{"formula": "HfMnSb2(10-10) surface", "sg": "No. 164", "case": "Sb-terminated, with HfMn beneath", "xc": "r²SCAN", "outward shift δz of outer Sb atoms with respect to mid-slab [angstrom]": 0.07}
{"formula": "Tl (thallium)", "sg": "No. 229", "case": "(100) surface, Tl-terminated, with Tl beneath", "xc": "r²SCAN", "outward shift δz of outer Tl atoms with respect to mid-slab [angstrom]": -0.22}